Computed values

Task: estimate the DFT (r2SCAN) result for La3ScIn2 (Ibam, #72).
Answer: mean Bader effective charge QB of La 1.03 e, mean Bader effective charge QB of Sc 1.08 e and mean Bader effective charge QB of In -2.08 e

Task: estimate the r2SCAN+rVV10 result for Cs2NaInAt6 (Fm-3m, #225).
Answer: mean Bader effective charge QB of Cs 0.85 e, mean Bader effective charge QB of Na 0.84 e, mean Bader effective charge QB of In 1.08 e and mean Bader effective charge QB of At -0.60 e

Task: estimate the DFT (r2SCAN) result for Sr4PtCu3 (Pmm2).
Answer: mean Bader effective charge QB of Sr 1.26 e, mean Bader effective charge QB of Pt -1.77 e and mean Bader effective charge QB of Cu -1.09 e

Q: What does DFT (r2SCAN) give for SrIn4Ga (Cmcm, #63)?
A: The mean Bader effective charge QB of Sr is 1.34 e, the mean Bader effective charge QB of In is -0.22 e and the mean Bader effective charge QB of Ga is -0.48 e.

Q: What does r2SCAN+rVV10 give for RaBeCl4 (Pnna, #52)?
A: The mean Bader effective charge QB of Ra is 1.67 e, the mean Bader effective charge QB of Be is 1.73 e and the mean Bader effective charge QB of Cl is -0.85 e.

Q: What does r2SCAN+rVV10 give for K2Th2PuTe6 (C2/m)?
A: The mean Bader effective charge QB of K is 0.80 e, the mean Bader effective charge QB of Th is 2.03 e, the mean Bader effective charge QB of Pu is 1.45 e and the mean Bader effective charge QB of Te is -1.19 e.

Q: What does DFT (r2SCAN) give for Mg5Pd6P (Cmmm, #65)?
A: The mean Bader effective charge QB of Mg is 1.59 e, the mean Bader effective charge QB of Pd is -1.26 e and the mean Bader effective charge QB of P is -0.37 e.

Task: estimate the DFT (r2SCAN) result for LaAu2Al2 (I4/mmm, #139).
Answer: mean Bader effective charge QB of La 1.65 e, mean Bader effective charge QB of Au -2.47 e and mean Bader effective charge QB of Al 1.65 e

Q: What does DFT (r2SCAN) give for Hg2CdO2(SO4) (P-1, #2)?
A: The mean Bader effective charge QB of Hg is 1.05 e, the mean Bader effective charge QB of Cd is 1.43 e, the mean Bader effective charge QB of S is 4.06 e and the mean Bader effective charge QB of O is -1.27 e.

Task: estimate the DFT (r2SCAN) result for Hf3Ru4Zn (P4/mmm, #123).
Answer: mean Bader effective charge QB of Hf 1.57 e, mean Bader effective charge QB of Ru -1.23 e and mean Bader effective charge QB of Zn 0.22 e

Q: What does DFT (r2SCAN) give for Zr6TaIn5 (Cmmm, #65)?
A: The mean Bader effective charge QB of Zr is 0.91 e, the mean Bader effective charge QB of Ta is -0.74 e and the mean Bader effective charge QB of In is -0.95 e.

Task: estimate the r2SCAN+rVV10 result for CuInCrTe3 (P2_1/m, #11).
Answer: mean Bader effective charge QB of Cu 0.18 e, mean Bader effective charge QB of In 0.66 e, mean Bader effective charge QB of Cr 0.99 e and mean Bader effective charge QB of Te -0.61 e

Q: What does r2SCAN+rVV10 give for InTeS (Cmcm)?
A: The mean Bader effective charge QB of In is 1.22 e, the mean Bader effective charge QB of Te is -0.24 e and the mean Bader effective charge QB of S is -0.98 e.

Q: What does DFT (r2SCAN) give for ordered Mg3In0.8Al0.2 (P4/mmm, #123)?
A: The mean Bader effective charge QB of Mg is 1.15 e, the mean Bader effective charge QB of In is -3.36 e and the mean Bader effective charge QB of Al is -3.88 e.

Q: What does DFT (r2SCAN) give for BaAg3Au (I4mm)?
A: The mean Bader effective charge QB of Ba is 1.35 e, the mean Bader effective charge QB of Ag is -0.20 e and the mean Bader effective charge QB of Au is -0.76 e.

Task: estimate the DFT (r2SCAN) result for gallium(III) phosphate (I-4, #82).
Answer: mean Bader effective charge QB of Ga 2.07 e, mean Bader effective charge QB of P 3.91 e and mean Bader effective charge QB of O -1.49 e